We ran r2SCAN+rVV10 on amorphous Si$_{20.1}$La$_{11.5}$B$_{4.3}$O$_{64}$ (remark: a learned potential made the glass) and found that its volumetric mass density is 3.906 g cm⁻³, its Young's modulus is 69.5 GPa, its average cation CN is 4.93, its mean bond length is 2.029 Å and its E$_{form}$ is -3.20 eV/atom.
When amorphous germanium-selenium (33.5 at.% Ge and 66.5 at.% Se) is calculated with a learned potential, the volumetric mass density is 3.956 g cm⁻³, the atomic number density is 31.00 atoms/nm³ and the average coordination number Z is 2.677.
When amorphous La$_{17.7}$Ta$_{9.7}$Ti$_{7.3}$O$_{65.3}$ is calculated with r2SCAN+rVV10 (remark: a learned potential made the glass), the volumetric mass density is 6.427 g cm⁻³, the Young's modulus is 86.4 GPa, the average cation CN is 6.45, the mean bond length is 2.279 Å and the E$_{form}$ is -3.52 eV/atom.
When amorphous Al39Nb23Hf21Ti17 oxide is calculated with r2SCAN+rVV10 (remark: a learned potential made the glass), the volumetric mass density is 5.311 g cm⁻³, the Young's modulus is 138 GPa, the average cation CN is 5.56, the mean bond length is 1.958 Å and the E$_{form}$ is -3.24 eV/atom.
When amorphous Hf57Al26Ba17 oxynitride with 8% N is calculated with r2SCAN+rVV10 (remark: a learned potential made the glass), the volumetric mass density is 7.183 g cm⁻³, the Young's modulus is 111 GPa, the average cation CN is 5.85, the mean bond length is 2.202 Å and the E$_{form}$ is -3.37 eV/atom.
When cobalt-iron-boron glass (72 at.% Co, 14 at.% Fe and 14 at.% B) is calculated with r2SCAN (remark: a learned potential made the glass), the volumetric mass density is 8.339 g cm⁻³, the average atomic coordination is 12.3, the mean bond length is 2.448 Å and the E$_{form}$ is 0.0484 eV/atom.
We ran r2SCAN+rVV10 on amorphous Si$_{36.8}$Y$_5$O$_{12.2}$N$_{46}$ (remark: a learned potential made the glass) and found that its volumetric mass density is 3.291 g cm⁻³, its Young's modulus is 202 GPa, its average cation CN is 4.29, its mean bond length is 1.851 Å and its E$_{form}$ is -1.55 eV/atom.
We ran a learned potential on amorphous germanium-selenium-sulfur (24 at.% Ge, 56.2 at.% Se and 19.8 at.% S) and found that its volumetric mass density is 3.509 g cm⁻³, its atomic number density is 31.00 atoms/nm³ and its average coordination number Z is 2.485.
We ran r2SCAN on iron-cobalt-zirconium-boron glass (48 at.% Fe, 21 at.% Co, 9 at.% Zr and 22 at.% B) (remark: a learned potential made the glass) and found that its volumetric mass density is 7.417 g cm⁻³, its average atomic coordination is 12.0, its mean bond length is 2.503 Å and its E$_{form}$ is -0.0512 eV/atom.
We ran r2SCAN+rVV10 on amorphous Ta$_{16}$La$_{7.7}$Zr$_{6.1}$Te$_{2.2}$O$_{68.1}$ (remark: a learned potential made the glass) and found that its volumetric mass density is 6.990 g cm⁻³, its Young's modulus is 93.1 GPa, its average cation CN is 6.27, its mean bond length is 2.171 Å and its E$_{form}$ is -3.22 eV/atom.
When amorphous Ag20Se80 is calculated with r2SCAN+rVV10 (remark: a learned potential made the glass), the volumetric mass density is 5.375 g cm⁻³, the Young's modulus is 22.4 GPa, the average atomic coordination is 3.15, the mean bond length is 2.569 Å and the E$_{form}$ is 0.0619 eV/atom.
We ran r2SCAN+rVV10 on amorphous Si94Sr6 oxynitride with 67% N (remark: a learned potential made the glass) and found that its volumetric mass density is 2.917 g cm⁻³, its Young's modulus is 165 GPa, its average cation CN is 4.14, its mean bond length is 1.803 Å and its E$_{form}$ is -1.62 eV/atom.
When amorphous Hf64Si36 oxide is calculated with r2SCAN+rVV10 (remark: a learned potential made the glass), the volumetric mass density is 6.791 g cm⁻³, the Young's modulus is 112 GPa, the average cation CN is 5.43, the mean bond length is 1.977 Å and the E$_{form}$ is -3.41 eV/atom.
We ran r2SCAN+rVV10 on amorphous germanium-silicon-tellurium (32 at.% Ge, 10 at.% Si and 58 at.% Te) (remark: a learned potential made the glass) and found that its volumetric mass density is 5.093 g cm⁻³, its Young's modulus is 23.1 GPa, its average atomic coordination is 2.81, its mean bond length is 2.636 Å and its E$_{form}$ is 0.0501 eV/atom.
When amorphous In$_{30.4}$W$_{4.9}$Zn$_{2.3}$O$_{62.5}$ is calculated with r2SCAN+rVV10 (remark: a learned potential made the glass), the volumetric mass density is 6.980 g cm⁻³, the Young's modulus is 92.3 GPa, the average cation CN is 5.55, the mean bond length is 2.113 Å and the E$_{form}$ is -1.87 eV/atom.
When amorphous Sn$_{14.7}$Zn$_{13.2}$Hf$_{9.8}$O$_{62.3}$ is calculated with r2SCAN+rVV10 (remark: a learned potential made the glass), the volumetric mass density is 7.161 g cm⁻³, the Young's modulus is 124 GPa, the average cation CN is 5.47, the mean bond length is 2.057 Å and the E$_{form}$ is -2.28 eV/atom.
We ran r2SCAN on amorphous W66Zr25Co9 (remark: a learned potential made the glass) and found that its volumetric mass density is 14.15 g cm⁻³, its average atomic coordination is 12.7, its mean bond length is 2.939 Å and its E$_{form}$ is 0.283 eV/atom.
When amorphous iron-silicon-boron (58 at.% Fe, 11 at.% Si and 31 at.% B) is calculated with r2SCAN (remark: a learned potential made the glass), the volumetric mass density is 6.666 g cm⁻³, the average atomic coordination is 11.6, the mean bond length is 2.386 Å and the E$_{form}$ is -0.0401 eV/atom.